| Formula | Case | Method | Remark | ²⁷Al principal hyperfine constant Aii (smallest in magnitude) [MHz] | Intermediate-magnitude principal value of the ²⁷Al hyperfine tensor [MHz] | ²⁷Al principal hyperfine constant Aii (largest in magnitude) [MHz] |
|---|---|---|---|---|---|---|
| 2H-AlN | N_i, charge 0, spin 1/2, about Cs symmetry, nucleus: Al with 4 N at 1.87 to 1.90 Å, 4.44 Å from the atom with the most spin, mean of 2 alike | HSE06 | the isotropic part lacks core polarization | 3.35 | 3.41 | 5.28 |
| corundum (Al2O3) | Vac_Al, charge 0, spin 3/2, about C3 symmetry, nucleus: Al with 6 O at 1.86 to 1.97 Å, 3.0 Å from the atom with the most spin, mean of 3 alike | HSE06 | the ground state is unsure; the isotropic part lacks core polarization | -0.49 | -1.29 | -1.42 |